First-principles data

HSE06-D3(BJ)//r²SCAN+rVV10 run on bare Ge(100), with buckled dimers (p(2×2)), reaction SiH3(NiPr2) → SiH3* + NiPr2* (dissociative adsorption), 1.28 nm² cell (remark: r2SCAN+rVV10 missed its lab check on barriers) finished: Ea from the adsorbed state = 0.72 eV, transition-state energy relative to the separated reactants = -0.40 eV, reverse reaction barrier = 0.82 eV, overall activation energy, largest rise from any state to a later one = 0.72 eV